Simulation summary

non-crystalline In–Ga–Zn oxide with [In]:[Ga]:[Zn] = 4:1:1, In atom (bonded to 7 O at 2.07 to 2.55 Å), pristine, quenched model 7
functional: LAK on r2SCAN geometries
remark: such values missed their lab check, which had only other elements; a learned potential made the glass
quadrupole coupling C_Q of ¹¹⁵In: -224 MHz

amorphous SiO_x (x = 1.75) in a supercell of composition Si40O70, reaction Si-O + HCl → Si-Cl + H-O of one molecule with one Si-O bond, one reaction site chosen for its low-lying saddle point, scissile bond 1.65 Å, target Si with a first shell of 3 O and 1 Si, leaving O shared by 2 Si at an angle of 146°
functional: PBE0-D3(BJ) on r2SCAN+rVV10 geometries
remark: the same calculation in r2SCAN+rVV10 missed its lab check on reaction energies; the glass is a bond-switching model
reaction energy (from the free gas and the empty glass, negative if favourable): -0.05 eV

low quartz (SiO2), K–C complex (K_{i}–C_{O}), overall spin moment 2 μB when the defect charge is +1, 1 μB when it is 0, metastable arrangement when it is 0
functional: DD-r2SCAN
remark: such values missed their lab check
vertical emission energy if radiative (electron capture at charge +1): 3.33 eV
vertical photoionization energy (electron release from charge 0): 5.87 eV
vertical emission energy if radiative (hole capture at charge 0): 4.71 eV
vertical photoionization energy (hole release from charge +1): 7.25 eV

non-crystalline In–Ga–Zn oxide with [In]:[Ga]:[Zn] = 3:1:1, O atom (bonded to 3 In and 1 Zn; 2.81 Å from the defect) at an O vacancy holding one H (charge -1; as H on metal; the missing O was bonded to 2 In and 2 Zn; nearest metals Zn at 1.9 Å, In at 2.2 Å, In at 2.3 Å, Zn at 2.3 Å and Zn at 3.0 Å)
functional: HSE06 on r2SCAN geometries
remark: such values missed their lab check; a learned potential made the glass; it may ionize in a larger cell; metals trap two of the electrons, and in HSE06 such forms are almost never as stable as charge +1
quadrupole coupling C_Q of ¹⁷O: 3.29 MHz

amorphous oxide of In and Zn in the atomic ratio 2:1, O atom (neighbours In at 2.11 Å (which has 5 O), In at 2.16 Å (5 O), In at 2.19 Å (6 O), In at 2.31 Å (6 O); 2.42 Å from the defect) at an O vacancy (charge 0; the missing O was bonded to 4 In; nearest metals In at 2.0 Å, In at 2.0 Å, In at 2.5 Å, In at 2.6 Å and In at 3.3 Å)
functional: LAK with a full core hole on r2SCAN geometries
remark: such values missed their lab check; a learned potential made the glass; it may ionize in a larger cell; includes a lasting rearrangement of the glass
shift of the onset of the O K-edge absorption (relative to the same atom without the defect): -0.35 eV
shift of the centroid of the O K-edge absorption (relative to the same atom without the defect): -0.18 eV

NiCl2(ads) → NiCl(ads) + Cl(ads) on NiSi2(111) (Si termination, I precoverage 6.1 nm⁻²), supercell area of 1.15 nm²
functional: rev-vdW-DF2
remark: this method missed its lab check on clean surfaces' barriers; an adsorbed state may be short-lived; further bonds break past the saddle
reverse activation barrier from the separately adsorbed products: 0.40 eV

PtAl2 in Fm-3m, No. 225, CaF2 prototype, tensile axis ∥ [221], all other σij = 0
functional: r2SCAN
lowest phonon frequency (over a small supercell's wavevectors without the translations, negative if imaginary, at 10% tensile strain): 0.92 THz

clean Pt(111) single-crystal surface, ordered monolayer of the thiol C10H5F17S (R-SH → RS* + ½ H2, R = 1H,1H,2H,2H-perfluorodecyl)
functional: r2SCAN+rVV10 on rev-vdW-DF2 geometries
remark: this kind of calculation missed its lab check
packing density with the lowest energy per molecule (out of 2.5, 3 and 3.75): 2.50 molecules/nm²

interstitial copper near the interface between amorphous HfO2 and the underlying amorphous InGaZn4O7, located 1.7 Å inside the amorphous InGaZn4O7 layer from interface 2, coordinated by 4 O at charge +3 and by 3 O + 2 Zn at charge +1
functional: HISS
remark: one site in one model; includes a wider rearrangement of the stack; the defect moves or rebonds away from this site; its depth differs with its charge
effective correlation energy U (charge +2): 1.96 eV

gas-phase dissociative electron capture by Mn(OH)[MeC(NMe)2] yielding Mn(OH)⁻ and neutral MeC(NMe)2, Me-amd: N,N'-dimethylacetamidinato
functional: B2GP-PLYP-D3(BJ)//ωB97X-D3(BJ)
remark: not checked against measurements
thermochemical threshold energy at 0 K: 3.04 eV

an N vacancy near the interface of Al2SiO5 on GaN(0001), 6.1 Å into the GaN from interface 2, the N face, (000-1), of GaN against Al2SiO5, at a site bonded to 4 Ga, Fermi level at the VBM of GaN, against N2 molecules
functional: r2SCAN
remark: one site in one model; not checked against measurements
formation energy (charge +2): 1.34 eV
formation energy (charge +1): 1.56 eV
formation energy (charge 0): 4.24 eV
formation energy (charge -1): 6.87 eV

nitrogen vacancy (V_N) in the vicinity of the HfO2/GaN(0001) interface, 6.2 Å deep in GaN from interface 2, the N-polar (000-1) face of GaN in contact with HfO2, 4-fold Ga coordinated
functional: TASK
remark: one site in one model; the same calculation in HSE06 missed its lab check
transition level above valence band of GaN (+3/+1): 0.04 eV
transition level above valence band of GaN (+1/0): 2.65 eV
transition level above valence band of GaN (0/-1): 2.65 eV

β-Ga2O3, vacancy–F complex (Vac_{Ga}–F_{O}), 4 O around the Ga site (mean 1.84 Å) and 3 Ga around the O site (mean 1.91 Å), M = 1 μ_B for charge -1, 0 μ_B for charge -2, charge -1 in its metastable form
functional: HISS
remark: such barriers missed their lab check, and real ones can be far lower
classical capture barrier from the configuration-coordinate curves (electron capture at charge -1): 0.48 eV
Marcus capture barrier (electron capture at charge -1): 0.51 eV

galena (PbS) in Fm-3m, Au on Pb's site, with the pure elements as reservoirs
functional: r2SCAN+rVV10 with HSE06 band edges
remark: not checked against measurements
formation energy with Fermi level in mid gap: 1.71 eV
most stable charge with Fermi level in mid gap: -1 e

a regular Si-Si bond with added F near the interface of SiO2 on relaxed Si0.25Ge0.75(001), 0.7 Å into the Si0.25Ge0.75 from interface 2
functional: HSE06
remark: one site in one model; the passivant doesn't stay bonded at the defect; the defect moves or rebonds away from this site; not checked against measurements
passivation reaction energy (negative if exothermic) exchanging atoms with F2 molecules (Fermi level at mid-gap of Si0.25Ge0.75): -3.26 eV
passivation reaction energy (negative if exothermic) from HF, releasing 1/2 H2 (Fermi level at mid-gap of Si0.25Ge0.75): -0.36 eV

CoCl2(10-14) with one added CoCl2 unit, reaction CoBr* + Cl* + HBr(g) → CoBr2* + HCl(g) at the added Co atom (originally bonded to 4 Cl), 1.49 nm² cell
functional: r2SCAN+rVV10
remark: not checked against measurements
reaction energy of the ligand's uptake: -0.24 eV

Hf2Si2O5N2 (amorphous), reaction Si-O + NH3 → Si-NH2 + H-O of one molecule with one Si-O bond, one 1.61 Å Si–O bond chosen for a low transition state, attacked Si bonded to 3 O and 1 N, leaving O bonded to 1 Si and 1 Hf at 166° to the bond
functional: r2SCAN+rVV10
remark: a learned potential made the glass; the attacked bond doesn't fully break
calculated gap of the cell at Γ (in the product): 3.23 eV

monoclinic ZrO2, La–C complex (La_{Zr}–C_{O}), charge 0, spin 1/2, on the O site with 4 Zr at a mean 2.21 Å, about C1 symmetry, nucleus: Zr with 6 O at 2.03 to 2.22 Å and 1 C at 2.54 Å, 2.54 Å from the atom with the most spin
functional: HSE06
remark: the isotropic part lacks core polarization
axial ⁹¹Zr hyperfine coupling b (A∥ = a + 2b): -12.0 MHz

orthorhombic Hf0.5Zr0.5O2 between TiN(111) electrodes, interstitial F (1.1 Å outside the electrode's outer plane that the polarization points towards; nearest its centre are F at 0.0 Å, Zr at 2.2 Å and Ti at 2.2 Å) in a stack
functional: PBEsol on r2SCAN geometries
remark: atoms' shifts narrowly missed their lab check; one small model of the interface; the stack's own moments are left out
initial-state Zr 3d binding-energy shift caused by the defect (one atom 2.2 Å from the defect's centre): 0.45 eV
initial-state Ti 2p binding-energy shift caused by the defect (one atom 2.2 Å from the defect's centre, the lower in value of 2 sorts there): 0.03 eV
initial-state Ti 2p binding-energy shift caused by the defect (mean over 2 atoms 2.2 Å from the defect's centre, the higher in value of 2 sorts there): 0.17 eV
initial-state O 1s binding-energy shift caused by the defect (one atom 2.6 Å from the defect's centre): -0.05 eV
initial-state O 1s binding-energy shift caused by the defect (one atom 2.7 Å from the defect's centre): -0.09 eV
initial-state N 1s binding-energy shift caused by the defect (mean over 2 atoms 2.8 Å from the defect's centre): -0.01 eV

amorphous In-Ga-Zn oxide (In:Ga:Zn = 3:2:1), In atom (with a share of the trapped electrons; neighbours O at 2.19, 2.25, 2.27 and 2.27 Å; nearest metal In at 2.98 Å; 2.76 Å from the defect) at interstitial H (charge -1; as a hydroxyl; nearest metals Ga at 2.5 Å, Ga at 2.6 Å, Ga at 2.6 Å, In at 2.8 Å and In at 2.8 Å)
functional: r2SCAN
remark: such values missed their lab check, which had only other elements; a learned potential made the glass; it may ionize in a larger cell; metals trap two of the electrons, and in HSE06 such forms are almost never as stable as charge +1; includes a lasting rearrangement of the glass; the sign means little, as η is near 1
quadrupole coupling C_Q of ¹¹⁵In: 132 MHz
field-gradient asymmetry η: 0.93

zinc-blende CdTe in F-43m, No. 216, Ru replacing Cd (Ru_{Cd}), overall spin moment 0 μB when the defect charge is +2, 1 μB when it is +1
functional: HSE06
transition level above valence band (+2/+1): 0.21 eV
transition level below conduction band (+2/+1): 1.31 eV

H_i near the interfaces of ZrO2 with a SiO2 interlayer on Si(001), 0.7 Å into the amorphous SiO2 from interface 2, the first interface of SiO2 with ZrO2, bonded to 1 O at charge +1, bonded to 1 Zr at charge -1, Fermi level at the VBM of Si, against H2 molecules
functional: r2SCAN
remark: one site in one model; the H stays a proton, with its electrons on the stack's own atoms; not checked against measurements
formation energy (charge 0): 2.07 eV

electrode reaction [Ni(NH3)5(H2O)]³⁺ + e⁻ ⇄ [Ni(NH3)5(H2O)]²⁺ (aqueous)
functional: ωB97M-V/C-PCM//B3LYP-D4 with no outer waters and a literature proton hydration energy
remark: the same calculation in ωB97M-V/SMD missed its lab check
standard reduction potential vs SHE: 2.24 V

V in Im-3m, in tension along [111], other stresses relaxed
functional: r2SCAN
remark: not checked against measurements; in r2SCAN an instability sets in before the peak
engineering tensile strain at the peak stress: 37.5 %

gaseous Si(NHtBu), name: (tert-butylamido)silicon
functional: binary-encounter-Bethe (BEB) theory on G0W0 levels//ωB97X-D3(BJ)
remark: not checked against measurements
electron energy at the peak of the ionization cross section: 67 eV

amorphous In-Ga oxide (In:Ga = 1:5), In atom (bonded to 5 O at 2.06 to 2.18 Å), defect-free, quenched sample 3
functional: r2SCAN with semicore states
remark: such values missed their lab check, which had only other elements; a learned potential made the glass
quadrupole coupling C_Q of ¹¹⁵In: 284 MHz

surface reaction CH2CN_ads → CHCN_ads + H_ads on RuAl(110), Al/Ru termination
functional: optB88-vdW//rev-vdW-DF2
remark: the same calculation in rev-vdW-DF2 missed its lab check
activation barrier from the adsorbed reactant: 0.96 eV

fluorinated bixbyite In2O3(111), with 3.4 bridging F per nm², recoil ejection of F from the surface, kick 25° from the outward normal at a random open azimuth to the F atom, which has 2 F-In bonds to the surface and is outermost, 1.78 nm² cell at 0 K
functional: RPBE on r2SCAN geometries
remark: not checked against measurements
frozen-atom removal energy (to take neutral F far away with every atom frozen): 4.61 eV

theta-Al2O3 in C2/m, Ga on Al's site next to Si on Al's site, charge +1, C1 symmetry
functional: HSE06 at r2SCAN's lattice
mean distance from Si to 4 O neighbours (for the defect's Si): 1.644 Å

gas-phase reaction MoOCl4 + C6H5OH → Mo(OC6H5)(OH)Cl4, second reactant: a molecular model of a phenolic hydroxyl; surface modeled: an oxidised carbon mask, or a resist
functional: PBE0-D3(BJ)//ωB97X-D3(BJ)
remark: not checked against measurements
reaction enthalpy at 298 K: 12.7 kJ/mol

In on Hf's site near the interface of amorphous HfO2 on amorphous InGa3Zn2O8, 0.6 Å into the amorphous HfO2 from interface 2, at a site bonded to 6 O
functional: HISS
remark: one site in one model; includes a wider rearrangement of the stack; involves a charge at which the stack's own anions bond to each other; not converged with the cell's size; the same calculation in HSE06 missed its lab check
effective correlation energy U (charge 0): -1.59 eV

Na atom inserted into amorphous WSi2, largest interstitial voids as initial sites, relaxed, arithmetic mean over sites
functional: r2SCAN
remark: this method missed its lab check; a learned potential made the glass; some hops end in hardly any well; other atoms move most in some hops; single hops understate the barrier to diffusion
barrier of the easiest single hop: 1.92 eV
solution energy at the easiest hop's saddle (against bulk Na): 2.75 eV